First-principles data

Formula  System  Theory  Remark  Result
SiO$_2$/Si$_{0.75}$Ge$_{0.25}$(110) system with the in-plane lattice parameter fixed to that of Si  O vacancy (charge 0; 3.4 Å into the amorphous SiO2 from the interface; nearest its centre are Si at 1.2 Å, Si at 1.2 Å and O at 2.3 Å) in a stack  PBEsol on HSE06 geometries  atoms' shifts narrowly missed their lab check; one small model of the interface  defect-induced initial-state ΔE$_B$(O 1s) for one atom at a distance of 3.5 Å from the defect center -0.10 eV; mean defect-induced chemical shift of the silicon 2p binding energy (initial state, 2 atoms at 3.6 Å from the defect centre) 0.06 eV; defect-induced initial-state ΔE$_B$(O 1s) for one atom at a distance of 3.7 Å from the defect center -0.03 eV; defect-induced initial-state ΔE$_B$(Si 2p) for one atom at a distance of 3.8 Å from the defect center 0.07 eV; defect-induced initial-state ΔE$_B$(O 1s) for one atom at a distance of 3.9 Å from the defect center -0.02 eV; defect-induced initial-state ΔE$_B$(Si 2p) for one atom at a distance of 3.9 Å from the defect center 0.07 eV
wurtzite gallium nitride  $\mathrm{O_{N}}$-$\mathrm{Fe_{Ga}}$, charge +1, spin 5/2, about Cs symmetry, nucleus: Ga with 4 N at 1.94 to 1.96 Å, 3.17 Å from the atom with the most spin, mean of 2 alike  DFT-HSE06  the isotropic part lacks core polarization  smallest-magnitude principal value of the ⁶⁹Ga hyperfine tensor 3.74 MHz; middle principal value of A(⁶⁹Ga) by magnitude 4.45 MHz; ⁶⁹Ga principal hyperfine coupling constant (largest in magnitude) 7.22 MHz
interstitial O atom in the vicinity of the a-HfO$_2$/a-Al$_2$O$_3$ interface  0.3 Å into the amorphous Al2O3 from interface 2, bonded to 2 Al + 1 Hf at charge 0, bonded to 2 Al + 1 Hf at charge -2, Fermi level at the VBM of amorphous HfO2, against O2 molecules  DFT-r2SCAN  one site in one model; not checked against measurements  defect formation energy E$_f$ for q = 0 0.23 eV; defect formation energy E$_f$ for q = -1 1.73 eV
low quartz (silica)  point defect $\mathrm{B_{i}}$, spin magnetic moments of 0 and 1 μB in charge states +3 and +2, respectively  DFT-r2SCAN  one charge is never the lowest (negative U); an unsure charge correction; one vibration describes it poorly; such values missed their lab check  Huang–Rhys factor S for relaxation in charge state +3 from the geometry of charge state +2 50; effective vibrational quantum ħΩ at charge +3 along the generalized coordinate Q between charge states +3 and +2 64 meV; effective vibrational quantum ħΩ at charge +2 along the generalized coordinate Q between charge states +3 and +2 45 meV